DFT results

1. SmPd2Ga2 (I4/mmm), +1% biaxial strain in the (110) plane: LDA (VWN) total magnetic moment per atom 1.20 Bohr magnetons per atom
2. ordered Si0.375Ge0.625 (Pmm2): PBEsol heat of formation 0.01 eV atom⁻¹
3. ordered In0.75Ga0.25P0.25As0.75 (Pmm2): r²SCAN calculated band gap 0.35 eV
4. cesium silver antimony chloride double perovskite (Fm-3m): HSE06@PBE calculated direct gap Eg,dir 3.310 eV
5. Sn2Ge3 (R-3m), +1.6% biaxial strain in the (0001) plane: PET-OMat-S (machine-learned potential) atomic volume 29.6 Å3/atom
6. Sn2S3Se (Imm2), -2.4% uniaxial strain along [100]: PET-OMAD-S (machine-learned potential) atomic volume 23.3 Å3/atom
7. ordered Ga0.25Al0.75P0.5As0.5 (Pm): PBEsol lowest ω_opt(Γ) (< 0 if imaginary) 71.93 cm⁻¹
8. Hf4AuCu (C2/m): PBEsol mean density of states in a window of roughly ±0.2 eV centred on EF 0.493 states/eV per atom
9. ordered Sn0.25Si0.75C (Pm): PBEsol mean density of states in a window of roughly ±0.2 eV centred on EF 0.208 states/eV per atom
10. WHfS2Te2 (P3m1), on the lattice of WMoS2Te2: rVV10 mean density of states in a window of roughly ±0.2 eV centred on EF 0.565 states/eV per atom
11. Ru2Ir (Immm): optB88-vdW (remark: doubtful: it includes the strain energy of another functional's geometry) heat of formation 0.00 eV atom⁻¹
12. spinel CdY2Se4 (Fd-3m), +0.75% shear strain between [110] and [001]: CHGNet 0.3.0 (machine-learned potential) strain-induced change in total energy 0.050 meV/atom, shear component of the stress tensor 0.068 GPa